Calculated properties

Q: What does r²SCAN+rVV10 give for initially unpassivated RuAl(110) with fluorine adsorbed to an areal density of 23.9 atoms/nm² (periodic surface cell, 1.00 nm² in area) (remark: a rebuilt layer, which a real surface needn't reach; r2SCAN+rVV10's magnetism here may be an artefact)?
A: The number of severed backbonds in the slab cell is 50.

Task: estimate the LAK on r²SCAN geometries result for a Ga atom (bonded to 4 O; to 5 O without the defect; 2.35 Å from the defect) at an O vacancy holding one H (charge +1; as H on metal; the missing O was bonded to 2 In and 2 Ga; nearest metals Ga at 1.8 Å, In at 2.1 Å, Ga at 2.3 Å, In at 2.5 Å and In at 3.6 Å) in amorphous InGaZnO4 (cooled at 270 K/ps) (remark: such values missed their lab check; a learned potential made the glass).
Answer: ⁷¹Ga QCC (C_Q) -13.9 MHz